{"compound": "CrSiTe3", "space_group": "R-3", "system": "sheet, 1 layer", "method": "DFT-LDA", "net magnetic moment [μB/atom]": 0.60}
{"compound": "CsCl-type FeRh", "method": "GGA-PBE", "net magnetic moment [μB/atom]": 2.10, "expt.": "saturation moment per atom = 1.85 μB (CsCl-type, polycrystal, 52.0 at.% Rh; high-temperature ferromagnetic phase, extrapolated to 0 K, magnetization)"}